Computed values

PBEsol ΔSCF on r2SCAN+rVV10 geometries predicts that a surface O atom (bonded to H and Ti, and to Ga of the adsorbate; donating an H bond to O; 0.1 Å below the adsorbate-free surface's top heavy atom) beside the adsorbed product of the step O-H* + GaMe3 → O-GaMe2* + CH4 on hydroxylated (001) surface of anatase TiO$_2$ with 4.7 terminal OH groups per nm² (coverage 0.78 per nm²) (remark: its lab check passed, but had no case like this; the real surface's full reconstruction is left out; the product may have lower forms) has a binding energy E$_b$ of the oxygen 1s level with respect to the vacuum level of the surface without adsorbates (calibrated to one measured line) of 536.76 eV and an O 1s binding energy shift relative to the substrate peak of 1.07 eV. HSE06 ΔSCF on r2SCAN+rVV10 geometries predicts that a surface O atom (bonded to 2 Hf, and to Zr of the adsorbate; 0.1 Å below the adsorbate-free surface's top heavy atom) beside reacted Zr(NMe2)4 (turned into C8H26N4Zr (with H2 from the slab, on O)) on monoclinic HfO$_2$(001) hydroxylated to 7.6 bridged OH groups/nm² (coverage 0.95 per nm²) (remark: its lab check passed, but had no case like this; other products may be lower) has a binding energy E$_b$ of the oxygen 1s level with respect to the vacuum level of the surface without adsorbates (calibrated to one measured line) of 535.40 eV and an O 1s binding energy shift relative to the substrate peak of 0.09 eV. r2SCAN ΔSCF on r2SCAN+rVV10 geometries gives a surface O atom (bonded to Si, and to Zr of the adsorbate; 0.3 Å below the adsorbate-free surface's top heavy atom) beside the adsorbed product of the step O-Zr(NEtMe)3* + NH3 → O-Zr(NH2)(NEtMe)2* + HNEtMe (earlier: Zr(NEtMe)4 binds at O-H and loses NEtMe as HNEtMe) on hydroxylated α-cristobalite SiO$_2$(101) (single silanols, 4.9 OH/nm²) (coverage 0.61 per nm²) (remark: its lab check passed, but had no case like this; the product may have lower forms) a binding energy E$_b$ of the oxygen 1s level with respect to the vacuum level of the surface without adsorbates (calibrated to one measured line) of 536.24 eV, an O 1s binding energy shift relative to the substrate peak of -1.74 eV, an initial-state component of the O 1s binding energy shift with respect to the substrate line of -1.00 eV and an O 1s core-level shift from the substrate line (final-state part only) of -0.74 eV. PBEsol ΔSCF on r2SCAN+rVV10 geometries gives a surface O atom (bonded to H and 2 Al, and to Cu of the adsorbate; donating 2 H bonds to O; level with the adsorbate-free surface's top heavy atom) beside the adsorbed product of the step O-H* + [Cu(iPr-amd)]2 → O-Cu2(iPr-amd)* + HiPr-amd (iPr-amd = N,N'-diisopropylacetamidinato) on hydroxylated α-Al$_2$O$_3$ (0001) facet with bridge-bonded OH at a surface concentration of 15.3/nm² (coverage 0.73 per nm²) (remark: its lab check passed, but had no case like this; the product may have lower forms) a binding energy E$_b$ of the oxygen 1s level with respect to the vacuum level of the surface without adsorbates (calibrated to one measured line) of 536.06 eV and an O 1s binding energy shift relative to the substrate peak of 1.72 eV. r2SCAN ΔSCF on r2SCAN+rVV10 geometries predicts that an O atom (in a molecule with no bond to the surface; bonded to C; one of 6 alike) of intact adsorbed dicobalt hexacarbonyl tert-butylacetylene on (0001) face of beta-Si$_3$N$_4$ bearing 6.0 NH$_2$ and 6.0 NH species per square nanometre (coverage 0.67 per nm²) (remark: its lab check passed, but had no case like this; less sure, as electrons probably drifted into a level that the hole pulls down) has a binding energy E$_b$ of the oxygen 1s level with respect to the vacuum level of the surface without adsorbates (calibrated to one measured line) of 538.51 eV. PBEsol ΔSCF on r2SCAN+rVV10 geometries predicts that an O atom (bonded to Mo, and to Ti of the surface) of intact adsorbed MoOCl4 on clean C54-TiSi$_2$(001) (coverage 0.64 per nm²) (remark: its lab check passed, but had no case like this; the thin slab distorts; the surface is metastable, as it has a lower form; partly dissociated, with a bond stretched by over 18%; at best metastable, as a reacted form is lower) has an O 1s BE (vs. E$_F$, one-point calibration to experiment) of 529.60 eV. HSE06 ΔSCF on r2SCAN+rVV10 geometries gives a surface O atom (bonded to H and 3 Y; 0.7 Å below the adsorbate-free surface's top heavy atom) beside reacted acetylacetone (enol) (split into C5H7O2 (on Y) and H (on O)) on hydroxylated (111)-oriented slab of bixbyite Y$_2$O$_3$ with 3.1 bridged OH groups per nm² (coverage 0.52 per nm²) (remark: its lab check passed, but had no case like this; other products may be lower) a binding energy E$_b$ of the oxygen 1s level with respect to the vacuum level of the surface without adsorbates (calibrated to one measured line) of 535.56 eV and an O 1s binding energy shift relative to the substrate peak of 2.75 eV. HSE06 ΔSCF on r2SCAN+rVV10 geometries predicts that a surface O atom (bonded to H and 2 La, and to Zr of the adsorbate; 0.2 Å above the adsorbate-free surface's top heavy atom) beside the adsorbed product of the step O-Zr(NEtMe)3* + H2O → O-Zr(NEtMe)2(OH)* + HNEtMe (earlier: Zr(NEtMe)4 binds at O-H and loses NEtMe as HNEtMe) on La$_2$O$_3$(0001) (hexagonal, hydroxylated, 10.0 OH/nm²) (coverage 0.83 per nm²) (remark: its lab check passed, but had no case like this; one of several forms of this termination; the surface is metastable, as it has a lower form; the product may have lower forms; a little less sure, as it converged slowly) has a binding energy E$_b$ of the oxygen 1s level with respect to the vacuum level of the surface without adsorbates (calibrated to one measured line) of 534.94 eV. RPBE ΔSCF on r2SCAN+rVV10 geometries gives an O atom (in C2CoNO3; bonded to C; O-C 1.17 Å) of reacted Co(CO)3(NO) (split into C2CoNO3 (on Ir) and CO (on Ir)) on pristine Ir(111) (coverage 0.98 per nm²) (remark: its lab check passed, but had no case like this; other products may be lower) an O 1s BE (vs. E$_F$, one-point calibration to experiment) of 530.96 eV. PBEsol ΔSCF on r2SCAN+rVV10 geometries predicts that a surface O atom (bonded to H and Sn, and to In of the adsorbate; donating an H bond to O; 0.1 Å above the adsorbate-free surface's top heavy atom) beside the adsorbed product of the step O-InMe2* + H2O → O-InMe(OH)* + CH4 (earlier: InMe3 binds at O-H and loses Me as CH4) on hydroxylated rutile SnO2(110), with 4.7 terminal OH and 4.7 bridging OH per nm² (coverage 0.78 per nm²) (remark: its lab check passed, but had no case like this; the product may have lower forms) has a binding energy E$_b$ of the oxygen 1s level with respect to the vacuum level of the surface without adsorbates (calibrated to one measured line) of 537.27 eV and an O 1s binding energy shift relative to the substrate peak of 1.33 eV. PBEsol ΔSCF on r2SCAN+rVV10 geometries gives a surface O atom (bonded to Ta, and to Si of the adsorbate; accepting an H bond from O; 1.2 Å below the adsorbate-free surface's top heavy atom) beside reacted SiCl4 (split into Cl3Si (on O) and Cl (with no bond to the surface)) on non-crystalline Ta$_2$O$_5$ carrying 4.7 OH per nm² of surface (coverage 0.79 per nm²) (remark: its lab check passed, but had no case like this; one small patch, and a learned potential made the glass; the surface is metastable, as it has a lower form; other products may be lower) a binding energy E$_b$ of the oxygen 1s level with respect to the vacuum level of the surface without adsorbates (calibrated to one measured line) of 535.72 eV and an O 1s binding energy shift relative to the substrate peak of 0.38 eV. PBEsol ΔSCF on r2SCAN+rVV10 geometries predicts that an O atom (in Cl2OW; bonded to W, and to Si and Co of the surface) of reacted WOCl4 (split into Cl2OW (on Co and Si), Cl (on Si) and Cl (on Co and Si)) on bare CoSi2(111), ending in a Si-Co-Si trilayer (coverage 0.91 per nm²) (remark: its lab check passed, but had no case like this; other products may be lower) has an O 1s BE (vs. E$_F$, one-point calibration to experiment) of 531.01 eV.